Calculations on ScGaN2 in P3m1 with SevenNet-l3i5 (machine-learned potential) yield a formation energy of -1.03 eV/atom. With r2SCAN, we obtain for CoTaO4 in No. 109 a net magnetic moment of 0.00 μB/atom.